Fd-3m PrMg2(100) on Fm-3m HgPo(100) | r²SCAN+rVV10 | W<sub>sep</sub> 2.50 J/m^2 | minimum distance across the interface d<sub>min</sub> 2.92 Å | contact potential difference Φ(PrMg<sub>2</sub>) − Φ(HgPo) -1.72 eV